compound  space group  theory  energy of formation [eV per atom]
hexagonal BaGa2O4  P63  r2SCAN meta-GGA  -2.4